Co6PdPt3Ni6 (Fmm2) / EAM (force field) / mean atomic volume 12 Å³/atom